DFT results

compound; symmetry; system; method; remark; result
amorphous multicomponent oxide with In, Ga and Zn cations in a mole ratio of 1:4:1; -; "H atom (neighbours In at 1.85 Å (which has 5 O), Ga at 1.86 Å (4 O); nearest O at 2.35 and 2.60 Å) at interstitial H (charge -1; as H on metal; nearest metals In at 1.9 Å, Ga at 1.9 Å, Zn at 2.6 Å, Ga at 2.8 Å and Zn at 3.1 Å)"; r²SCAN; "such values missed their lab check, which had only other elements; a learned potential made the glass; usually not the lowest form at this charge; includes a lasting rearrangement of the glass"; "²H quadrupolar coupling constant (C_Q) 0.060 MHz; electric field gradient asymmetry parameter 0.13"
zirconium mononitride; Fm-3m; [100] compression with full transverse and shear relaxation; r²SCAN; past the first instability in r2SCAN; "compressive load per unit instantaneous area at 14% axial shortening 161.3 GPa; compressive load per unit instantaneous area at 16% axial shortening 204.9 GPa; compressive load per unit instantaneous area at 18% axial shortening 254.3 GPa; compressive load per unit instantaneous area at 20% axial shortening 307.4 GPa; compressive load per unit instantaneous area at 22% axial shortening 353.9 GPa; compressive load per unit instantaneous area at 23% axial shortening 358.5 GPa"